{"compound": "Cd3PbS2Se2", "space_group": "P1", "system": "P1 configuration, 50% heteroatomic pairs", "method": "PBEsol", "energy difference ΔE with respect to the Cm arrangement having 64% dissimilar-atom pairs [meV/atom]": 12.04}